ion-pair production in the gas phase (e + HNCO → H⁺ + NCO⁻ + e), parent molecule: isocyanic acid / ωB97M-V//ωB97X-D3(BJ) (remark: not checked against measurements) / thermochemical threshold energy at 0 K 14.67 eV
SrAu3Al2 (space group No. 62), axes b < c < a / DFT-r2SCAN / lattice constant a 13.212 Å / lattice constant b 5.515 Å / lattice constant c 6.900 Å
adsorbed SiBr on Si-terminated tetragonal WSi2(112) / RPBE//rev-vdW-DF2 (remark: the same calculation in rev-vdW-DF2 missed its lab check) / formation energy (against SiH4(g), HBr(g) and H2(g)) -0.70 eV
Hf0.5Zr0.5O2 with the monoclinic P21/c structure, Gd acceptors on 18.8% of the cation sublattice, O-site vacancies (4.69%) providing charge compensation, no applied stress, one SQS realization with cell contents Hf13Zr13Gd6O61 / DFT (LDA) / mean static permittivity (at fixed strain) 17.8 / lowest principal static permittivity (at fixed strain) 15.7 / middle principal static permittivity (at fixed strain) 18.4 / highest principal static permittivity (at fixed strain) 19.4
amorphous-SiO2/β-Ga2O3(010) stack, O atom (bonded to 4 Ga at 1.87 to 2.16 Å; 5.4 Å into the β-Ga2O3 from the interface) in a stack / DFT-HSE06 (remark: one small model of the interface) / intrinsic-atomic-orbital (IAO) charge of O (ground state) -0.74 e
diffusion of the Ni vacancy along the Σ3 (111)[1-10] symmetric tilt grain boundary in fluorite NiSi2 / DFT-r2SCAN (remark: not checked against measurements) / segregation energy from the same defect in bulk NiSi2 (negative if bound) -0.14 eV
bare α-quartz SiO2(0001), closed by siloxane bridges, band of the C-H stretch of CH2 bonded to C and N (the lower in wavenumber of 2 such; 2 modes per cell) at the reacting site after the step Hf(NEtMe)4 → Hf(NEtMe)3* + NEtMe*, lateral cell size 1.4 nm² / r2SCAN+rVV10 (remark: not checked against measurements; the product may have lower forms) / infrared intensity (per cell, field normal to the surface) 13 km/mol
0.25 ML O(fcc)/Ir(111)-(2×2), C atom (bonded to 2 F and C, and to O of the surface) of intact adsorbed hexafluorobutadiene, surface coverage 0.98 nm⁻² / r2SCAN ΔSCF on r2SCAN+rVV10 geometries (remark: its lab check passed, but had no case like this; at best metastable, as a reacted form is lower; a bond of the surface opens) / core-level C 1s binding energy (from the Fermi level, calibrated to one measured line) 289.38 eV
HfO2 (space group No. 29), point defect K_Hf / DFT-r2SCAN (remark: this charge state isn't settled) / distance from the K atom to its nearest neighbour, O (charge -3) 2.29 Å / displacement of the K atom from the lattice site (charge -3) 0.10 Å
CCHCHCHCHC(ads) → CHCHCHC(ads) + CHC(ads) on Mo3Si(110) with Si termination / RPBE//rev-vdW-DF2 (remark: not checked against measurements) / reaction energy (each species adsorbed separately) 0.22 eV
free-standing ZrO2 slab (parent phase: polar orthorhombic Pca21, orientation: (111), cation layers: 5), polar axis along c, 1 HF adsorbed on each surface per 46 Å² cell / one-shot HSE06 on r2SCAN+rVV10 orbitals and geometries (remark: not checked against measurements; it may have no barrier to the lower form; sensitive to the arrangement of H; only metastable; the k-mesh can miss a band edge) / ionisation energy (polarization's positive face) 6.98 eV / ionisation energy (polarization's negative face) 8.47 eV / electron affinity (polarization's positive face) 2.69 eV / electron affinity (polarization's negative face) 4.17 eV / calculated band gap (counting any surface states) 4.29 eV
cleavage of the CF2ICFI–F bond in gas-phase CF2ICF2I, parent molecule: tetrafluoro-1,2-diiodoethane / B2GP-PLYP-D3(BJ)//ωB97X-D3(BJ) (remark: not checked against measurements) / bond dissociation energy at 0 K 4.69 eV
substitutional Ag at a site 4.6 Å below the Ta(110) surface / r2SCAN+rVV10 on rescaled rev-vdW-DF2 geometries (remark: the same calculation in rev-vdW-DF2 missed its lab check on pure metals) / substitution energy (Ag taken from solid Ag, Ta returned to solid Ta) 0.75 eV
bare Co(0001), reaction C4H9S* + H2O → BuSH + OH* at a full inhibitor layer of butanethiol (bound by BuSH → C4H9S* + ½ H2; 6.1 per nm²), 1.47 nm² cell / optB88-vdW//r2SCAN+rVV10 (remark: r2SCAN+rVV10 missed its lab check on layers' densities and losses; a higher saddle may lie on the way) / transition-state energy (relative to the separated reactants) 1.25 eV / largest barrier from a minimum on the path itself 0.83 eV
F-exchanged Si(110):H (one H per top Si atom) with 7.2 H per nm² converted to F, removal of one surface atom as SiF2(g), lateral cell area of 1.25 nm² / RPBE//r2SCAN+rVV10 (remark: not checked against measurements; an upper bound) / removal energy (at the easiest site found, with any ligands taken from the surface) 2.43 eV
Bi(NMe2)3 adsorbed on bare Cu(111), molecular adsorption, coverage 0.67 nm⁻² / rev-vdW-DF2 (remark: the same calculation in r2SCAN+rVV10 missed its lab check; partly dissociated, with a bond stretched by over 18%; at best metastable, as a reacted form is lower in r2SCAN+rVV10) / adsorption energy (negative if bound) -1.97 eV
Pca2₁ Hf0.5Zr0.5O2 with 6.25% Ca on cation sites, compensated by vacancies on 3.12% of O sites, no applied stress, one SQS realization with cell contents Hf15Zr15Ca2O62 / r2SCAN+rVV10 / effective coordination number of Ca 5.9 / mean bond length of Ca 2.309 Å / effective coordination number of Hf 6.6 / mean bond length of Hf 2.125 Å / effective coordination number of Zr 6.5 / mean bond length of Zr 2.138 Å
gas-phase MnH(CO)4⁺ production via e⁻ + MnH(CO)5 → MnH(CO)4⁺ + CO + 2e⁻ / ωB97M-V//ωB97X-D3(BJ) (remark: not checked against measurements; far from the other functionals; a ground state's spin is unsure) / thermochemical threshold energy at 0 K 9.37 eV
Ir_2/ML-MoTe2 (ML = monolayer), prior to any reaction with the substrate / HSE06+D3(BJ)//r2SCAN+rVV10 (remark: the same calculation in r2SCAN+rVV10 missed its lab check; rests on an intact structure that is metastable against reacting with the surface) / energy of the heaped or upright form less the flat-lying form 0.30 eV
the reaction cyclo[CH2CH2CH2CH2CH2CH2CH2CH2]* → cyclo[CH2CH2CH2CH2CH2CH2CH2CH]* + H* on Ru(0001) / RPBE//rev-vdW-DF2 (remark: not checked against measurements) / reaction energy (each species adsorbed separately) 0.37 eV
rock-salt phase of MgO, pseudomorphic (001) layer, equibiaxial strain +2%, crystal symmetry I4/mmm, pseudocubic axis convention a ≤ b / PBEsol on r2SCAN+rVV10 geometries (remark: this method missed its lab check) / optical permittivity along a 3.21 / optical permittivity along b 3.21 / optical permittivity along c 3.14
dissociation of adsorbed ZnF into adsorbed Zn and F on W(110) / rev-vdW-DF2 (remark: this method missed its lab check) / activation barrier from the adsorbed reactant 0.04 eV
the reaction Al(C2H5)3* → Al(C2H5)2* + C2H5* on Al/Ni-terminated NiAl(110) / rev-vdW-DF2 (remark: this method missed its lab check) / activation barrier from the adsorbed reactant 0.22 eV / energy of the transition state relative to the gas-phase reactant -0.98 eV
gas-phase dissociation WO2Me⁺ → WO2⁺ + CH3 / ωB97M-V//ωB97X-D3(BJ) (remark: not checked against measurements) / dissociation energy at 0 K 3.53 eV
cleavage of the CF3CO–H bond in gas-phase CF3CHO, parent molecule: trifluoroacetaldehyde / r2SCAN-D4//ωB97X-D3(BJ) (remark: not checked against measurements) / bond dissociation energy at 0 K 3.74 eV
gaseous TaF5(NHMe2)⁻, doublet, anion of: (dimethylamine)pentafluorotantalum / ωB97X-D3(BJ) / largest F-Ta-N angle 179 degrees
w-AlN(0001) capacitor (Mo(110) electrodes, shorted, V = 0), film: 6 cation layers, single domain, electrodes: BCC Mo strained to film, interfaces: abrupt / PBEsol on r2SCAN+rVV10 geometries (remark: the same calculation in r2SCAN+rVV10 missed its lab check; the film is so thin that its interfaces distort its middle; includes any change in the interface's bonding) / change in the electron barrier on polarization switching (pointing away from the electrode minus toward it) -0.61 eV
ZB InP, point defect Nb_In, 1×10²⁰ cm⁻³ of defects in the +2 charge state, neglecting phonon-carrier scattering / PBEsol (partly with r2SCAN force constants) + T-matrix and Boltzmann transport (remark: the same calculation in r2SCAN missed its lab check on dopants that give free carriers; the defect's scattering is probably a little low; from a small supercell, whose images affect the defect strongly) / mean phonon-defect scattering rate from the force-constant change alone (0.5 THz) 0.11 ns⁻¹ / mean phonon-defect scattering rate from the force-constant change alone (1 THz) 3.6 ns⁻¹ / mean phonon-defect scattering rate from the force-constant change alone (1.5 THz) 44 ns⁻¹ / mean phonon-defect scattering rate from the force-constant change alone (2 THz) 70 ns⁻¹ / mean phonon-defect scattering rate from the force-constant change alone (3 THz) 24 ns⁻¹
amorphous indium-zinc oxide (1:1 In:Zn), O atom (bonded to 3 In and 1 Zn at 1.93 to 2.30 Å), no defects, quench #1 / r2SCAN with semicore states (remark: such values missed their lab check; a learned potential made the glass) / quadrupole coupling C_Q of ¹⁷O -2.37 MHz
wurtzite AlN, nearest-neighbor Va_Al–Va_N pair, charge +3, spin 3/2, about Cs symmetry, nucleus: Al with 4 N at 1.87 to 1.88 Å, 1.88 Å from the atom with the most spin / PBEsol on HSE06 geometries (remark: a state with opposed spins is lower; the ground state is unsure) / quadrupole coupling eQVzz/h of ²⁷Al -2.24 MHz / net spin on the atom (in its Voronoi cell) 0.003 electrons
corundum-type Ga2O3, point defect Si_Ga, q = +1, without phonon-carrier scattering, orientational average / PBEsol (partly with r2SCAN force constants) + T-matrix and Boltzmann transport (remark: the same calculation in r2SCAN missed its lab check on dopants that give free carriers; the defect's scattering is probably a little low) / threshold defect concentration (lowering the lattice thermal conductivity at 300 K by 10%) 2.1e+20 cm⁻³
amorphous 3:1:1 indium-gallium-zinc oxide, O atom (of a hydroxyl; neighbours Zn at 1.97 Å (which has 4 O), In at 2.20 Å (6 O); H at 0.988 Å; 0.99 Å from the defect) at interstitial H (charge +1; as a hydroxyl; nearest metals Zn at 2.4 Å, In at 2.6 Å, Ga at 2.7 Å, In at 3.1 Å and In at 3.1 Å) / HSE06 on r2SCAN geometries (remark: such values missed their lab check; a learned potential made the glass) / quadrupole coupling C_Q of ¹⁷O -4.89 MHz / field-gradient asymmetry η 0.62